* H-covered Si(111), reaction SnCl4(g) + H* → SnCl3* + HCl(g) (exchange with a surface group; the two bonds swap partners) at a surface Si atom, 1.15 nm² cell: HSE06-D3(BJ)//r2SCAN+rVV10 (remark: not checked against measurements; other bonds change too) ΔE‡, largest minimum-to-saddle rise 1.74 eV, reverse activation barrier, highest minimum-to-saddle-point rise 2.07 eV
* β-Si3N4(0001) with 6.0 NH2 and 6.0 NH per nm², etch step (*N)2(*NH)SiCl + Cl2(g) → (*N)(*NH)SiCl2 + *NCl (Cl2 breaking the Si-N back bond (to *N)), 1.50 nm² cell: HSE06-D3(BJ)//r2SCAN+rVV10 with a ωB97M-V cluster correction (remark: r2SCAN+rVV10 missed its lab check on barriers; a lower path may exist) E_a (from the adsorbed state) 3.57 eV, TS energy relative to isolated reactants 3.08 eV, reverse activation energy from an intermediate 0.99 eV, overall E_a (max. rise from any state to a later state) 3.57 eV
* a-SiO2 at a surface coverage of 4.1 OH/nm², reaction O-H* + O-La(C5H5)2* → (O)2La(C5H5)* + CpH (later ligand exchange; following O-H* + LaCp3 → O-La(C5H5)2* + CpH; the grafted La is bonded to one O and two OH of the surface), 1.45 nm² supercell: r2SCAN+rVV10 (remark: this method missed its lab check on barriers; a higher saddle may lie on the way; one patch of a glass that a learned potential made) E_a 0.80 eV, reverse activation energy relative to the adsorbed products 0.81 eV, overall ΔE‡ including the desorption step (greatest rise from any state to any that follows it) 0.85 eV
* Ge(111):H (1 H per top Ge), etch step (*Ge)SiH3 + H2O(g) → *GeH + SiH3(OH)(g) (H2O breaking the last Si-Ge back bond), 1.25 nm² surface cell: RPBE//r2SCAN+rVV10 (remark: r2SCAN+rVV10 missed its lab check on barriers) E_a (from the adsorbed state) 1.19 eV, TS energy relative to isolated reactants 1.36 eV, reverse activation energy relative to the adsorbed products 1.65 eV, effective activation energy E_a,eff (largest rise from any state to any subsequent state, desorption included) 1.36 eV
* Si0.5Ge0.5(100)-2×1 with one H saturating the dangling bond of each dimer atom, etch step (*Ge)2(*SiH)Ge• + NF3(g) → (*Ge)2(*SiH)GeF + NF2(g) (the dangling bond taking F from NF3), 1.22 nm² surface cell: HSE06-D3(BJ)//r2SCAN+rVV10 with a ωB97M-V cluster correction (remark: r2SCAN+rVV10 missed its lab check on barriers; one random arrangement of the alloy; semilocal DFT tends to lower or remove radicals' barriers) E_a (from the adsorbed state) 0.43 eV, TS energy relative to isolated reactants 0.29 eV, reverse activation energy relative to the adsorbed products 2.74 eV, effective activation energy E_a,eff (largest rise from any state to any subsequent state, desorption included) 0.43 eV
* clean Pt(111), reaction OMe* + H* → MeOH (ligand's removal by adsorbed hydrogen; following MeOH → OMe* + H*), 1.07 nm² surface cell: rev-vdW-DF2//r2SCAN+rVV10 (remark: not checked against measurements; its electronic state is in doubt) E_a 0.22 eV, reverse activation energy from the adsorbed products 0.80 eV, E_a,overall incl. desorption (largest energy increase from any state to a later one) 0.53 eV